SnO2 (space group P42/mnm) with 2.08% of the Sn atoms replaced by Mo (5.7×10²⁰ cm⁻³), periodic array of neutral dopants, at the undoped r2SCAN lattice, no spin-orbit coupling by TASK on r2SCAN geometries (remark: not checked against measurements) => computed mean energy of the second-lowest majority-spin Mo d level in the gap (above the valence band edge) 2.53 eV, computed bottom of the second-lowest majority-spin Mo d level in the gap (above the valence band edge) 2.53 eV, computed top of the second-lowest majority-spin Mo d level in the gap (above the valence band edge) 2.54 eV, filling of the second-lowest majority-spin Mo d level in the gap 99 %, share on Mo of the second-lowest majority-spin Mo d level in the gap 72 %